clean TiN(100) surface, ordered monolayer of the carboxylic acid C13H23F3O2 (R-COOH → RCOO* + ½ H2, R = 12,12,12-trifluorododecyl)
functional: r2SCAN+rVV10 on rev-vdW-DF2 geometries
remark: not checked against measurements; a small difference, which magnifies errors
reaction energy per added molecule (on going from 3.20 to 3.74 per nm², negative if favourable): -3.7 eV
reaction energy per added molecule (on going from 3.74 to 4.48 per nm², negative if favourable): -3.9 eV

amorphous SiO2 with 4.1 OH per nm², reaction O-H* + O-B(OH)2* → (O)2B(OH)* + H2O (condensation; following O-H* + BCl3 → O-BCl2* + HCl and then O-BCl2* + H2O → O-BCl(OH)* + HCl and then O-BCl(OH)* + H2O → O-B(OH)2* + HCl; the grafted B is bonded to one O of the surface), 1.45 nm² cell
functional: transition-state theory on r2SCAN+rVV10
remark: not checked against measurements; one patch of a glass that a learned potential made
log10 of the rate constant of crossing the barrier in s⁻¹ (100 °C): 3.4
log10 of the rate constant of crossing the barrier in s⁻¹ (200 °C): 5.3
log10 of the rate constant of crossing the barrier in s⁻¹ (300 °C): 6.4
log10 of the rate constant of crossing the barrier in s⁻¹ (400 °C): 7.3

α-alumina in R3̄c, no. 167, Hg_Al defect, total magnetic moment 0 μB for q = -1 and 1 μB for q = -2
functional: HISS
remark: such barriers missed their lab check, and real ones can be far lower
classical capture barrier from the configuration-coordinate curves (electron capture at charge -1): 0.01 eV
Marcus capture barrier (electron capture at charge -1): 0.01 eV

beta-silicon nitride, P_Si–Hf_Si pair, q = -1
functional: r2SCAN meta-GGA
Bader charge of N (one atom 1.1 Å from the defect's centre): -2.11 e
Bader charge of N (one atom 1.9 Å from the defect's centre): -2.18 e
Bader charge of N (mean over 2 atoms 2.2 Å from the defect's centre): -2.24 e
Bader charge of Si (one atom 2.8 Å from the defect's centre): 3.09 e
Bader charge of Si (mean over 2 atoms 3.0 Å from the defect's centre): 3.08 e
Bader charge of Si (mean over 2 atoms 3.2 Å from the defect's centre): 3.08 e

stibnite antimony trisulfide in Pnma, no. 62, Bᵢ defect
functional: HSE06 hybrid DFT
remark: a lower state may be missing; this method missed its lab check
transition level above valence band (+3/+1): 0.83 eV
transition level below conduction band (+3/+1): 1.00 eV
transition level above valence band (+1/-1): 1.51 eV
transition level below conduction band (+1/-1): 0.33 eV

low-density amorphous InGaZnO₄ (mass density 5.24 g/cm³) containing an H_i defect, S1 (168-atom structural model)
functional: HSE06 + transition-state theory with r2SCAN prefactors
remark: a learned potential made the glass; the activation energy is too high, to judge by measurements
log10 of the defect's diffusivity in cm²/s (at 100 °C, Fermi level at the conduction band minimum, with trapping at charge -1): -16.5
log10 of the defect's diffusivity in cm²/s (at 200 °C, Fermi level at the conduction band minimum, with trapping at charge -1): -13.3
log10 of the defect's diffusivity in cm²/s (at 300 °C, Fermi level at the conduction band minimum, with trapping at charge -1): -11.3
log10 of the defect's diffusivity in cm²/s (at 400 °C, Fermi level at the conduction band minimum, with trapping at charge -1): -9.9

amorphous oxide with a metal composition of In:Ga:Zn = 2:1:3, O atom (bonded to 1 In, 1 Ga and 2 Zn; 3.02 Å from the defect) at an O vacancy with two H 3.6 and 3.9 Å away (charge +2; as one H on metal and a hydroxyl; the missing O was bonded to 1 In and 3 Zn; the metals nearest to the vacant site are Zn at 1.7 Å, Zn at 2.2 Å, Zn at 2.2 Å, In at 2.5 Å and Zn at 3.0 Å)
functional: r2SCAN meta-GGA
remark: not checked against measurements; a learned potential made the glass; without the cell's charged background, about 0.2 eV higher per unit of positive charge; with the core hole its sign may differ
initial-state O 1s binding-energy shift (relative to its element's mean in the defect-free film): 0.59 eV
initial-state O 1s binding-energy shift (relative to the same atom without the defect): 0.11 eV

scandium monosilicide in Cmcm, no. 63, V_Sc–Nᵢ pair
functional: RPBE + defect scattering theory
remark: not checked against measurements; probably only metastable against splitting into two defects; another form has nearly the same energy
residual resistivity in the dilute limit (averaged over directions): 61.9 μΩ cm per at.%